DFT results

(010) Ti$_{4}$CN$_{3}$ surface in #12, thickness t = 6.0 Å by r²SCAN (remark: doubtful: it includes the strain energy of another functional's geometry) → γ$_{surf}$ 3.23 J m⁻²
(100) PdAu surface in #129, thickness t = 7.2 Å by PET-OMAD-S (machine-learned potential) → γ$_{surf}$ 1.60 J m⁻²
LiAuSn2 in P-3m1, (10-10) surface, 3.8 Å film by GGA-PBEsol → γ$_{surf}$ 0.62 J m⁻²
(110) MoN surface in #139, thickness t = 6.0 Å by GGA-PBEsol → γ$_{surf}$ 2.00 J m⁻²
(110) B2 NiAl surface, thickness t = 16.4 Å by GGA-PBE → γ$_{surf}$ 1.60 J m⁻²
(11$\bar{2}$0) RuIr surface in #187, thickness t = 8.2 Å by GGA-PBE → γ$_{surf}$ 3.28 J m⁻²
CoN in F-43m, (110) surface, 6.0 Å film by vdW-DF-cx (remark: doubtful: it includes the strain energy of another functional's geometry) → γ$_{surf}$ 1.77 J m⁻²
(11$\bar{2}$0) Si$_{3}$CGe$_{2}$ surface in #156, thickness t = 7.3 Å by GGA-PBE (remark: doubtful: it includes the strain energy of another functional's geometry) → γ$_{surf}$ 0.53 J m⁻²
(10$\bar{1}$0) NiZnSn$_{2}$ surface in #164, thickness t = 10.8 Å by LDA (remark: doubtful: it includes the strain energy of another functional's geometry) → γ$_{surf}$ 1.01 J m⁻²
(010) ScAlN$_{2}$ surface in #33, thickness t = 13.7 Å by r²SCAN → γ$_{surf}$ 1.90 J m⁻²
(110) B1 LuSe surface, thickness t = 11.9 Å by GGA-PBE → γ$_{surf}$ 0.79 J m⁻²
(10$\bar{1}$1) hcp Fe surface, thickness t = 7.5 Å by PET-OMAD-S (machine-learned potential) → γ$_{surf}$ 3.16 J m⁻² [experiment: Fe (phase not stated): mean surface energy 2.1 J/m² (generally measured just below melting point)]
(001) RuPd$_{2}$NiGe$_{2}$ surface in #115, thickness t = 12.8 Å by r²SCAN (remark: doubtful: it includes the strain energy of another functional's geometry) → γ$_{surf}$ 1.30 J m⁻²
(100) CoPdSi$_{2}$ surface in #4, thickness t = 13.8 Å by GGA-PBE (remark: doubtful: it includes the strain energy of another functional's geometry) → γ$_{surf}$ 0.77 J m⁻²
(001) δ′-Ti$_{2}$N surface, thickness t = 11.0 Å by r²SCAN (remark: doubtful: it includes the strain energy of another functional's geometry) → γ$_{surf}$ 2.02 J m⁻²
ScP in P63/mmc, (11-20) surface, 5.5 Å film by GGA-PBEsol → γ$_{surf}$ 1.68 J m⁻²
(11$\bar{2}$0) HgZrS$_{3}$ surface in #167, thickness t = 13.2 Å by WC (remark: doubtful: it includes the strain energy of another functional's geometry) → γ$_{surf}$ 0.57 J m⁻²
(100) Ga$_{2}$AlP$_{3}$ surface in #119, thickness t = 5.8 Å by GGA-PBEsol → γ$_{surf}$ 0.98 J m⁻²
CsRbCl2 in P-3m1, (10-10) surface, 4.0 Å film by GGA-PBE (remark: doubtful: it includes the strain energy of another functional's geometry) → γ$_{surf}$ 0.16 J m⁻²
stishovite (SiO$_{2}$) in #136, (001) face, thickness t = 6.7 Å by GGA-PBEsol (remark: doubtful: it includes the strain energy of another functional's geometry) → γ$_{surf}$ 3.15 J m⁻² [experiment: SiO2 (phase not stated): mean surface energy 0.307 J/m² (silica)]
(10$\bar{1}$0) delta′-NbN surface, thickness t = 10.2 Å by r²SCAN+rVV10 (remark: doubtful: it includes the strain energy of another functional's geometry) → γ$_{surf}$ 2.80 J m⁻²
Au in Im-3m, (001) surface, 5.0 Å film by r²SCAN (remark: doubtful: it includes the strain energy of another functional's geometry) → γ$_{surf}$ 1.23 J m⁻² [experiment: Au (fcc, Fm-3m): mean surface energy 1.4 J/m² (solid surface tension)]
ThCo2As2 in P4/nmm, (100) surface, 6.2 Å film by MACE-MPA-0 (machine-learned potential) → γ$_{surf}$ 1.21 J m⁻²
(11$\bar{2}$0) FeCo$_{3}$ surface in #187, thickness t = 6.1 Å by EAM (force field) → γ$_{surf}$ 2.16 J m⁻²
(11$\bar{2}$0) CdHgSSe surface in #160, thickness t = 4.2 Å by MACE-MPA-0+D3(BJ) (machine-learned potential) → γ$_{surf}$ 0.33 J m⁻²
(11$\bar{2}$0) NaNCO surface in #160, thickness t = 3.5 Å by LDA → γ$_{surf}$ 0.27 J m⁻²
(11$\bar{2}$0) CuPt-ordered InAlP$_{2}$ surface in #160, thickness t = 8.1 Å by GGA-PBE → γ$_{surf}$ 0.67 J m⁻²
(11$\bar{2}$0) rhombohedral Bi surface in #166, thickness t = 11.5 Å by GGA-PBE → γ$_{surf}$ 0.36 J m⁻² [experiment: Bi (phase not stated): mean surface energy 0.5 J/m² (513 K)]
(100) anatase HfO$_{2}$ surface, thickness t = 6.0 Å by GGA-PBEsol → γ$_{surf}$ 1.17 J m⁻²
(110) thortveitite-type Cd$_{2}$As$_{2}$O$_{7}$ surface, thickness t = 5.5 Å by MACE-MPA-0 (machine-learned potential) → γ$_{surf}$ 0.45 J m⁻²
(0001) beta-Ge$_{3}$N$_{4}$ surface in #176, thickness t = 4.6 Å by SCAN (remark: doubtful: it includes the strain energy of another functional's geometry) → γ$_{surf}$ 2.35 J m⁻²
(110) AgTaS$_{3}$ surface in #63, thickness t = 13.0 Å by r²SCAN → γ$_{surf}$ 0.87 J m⁻²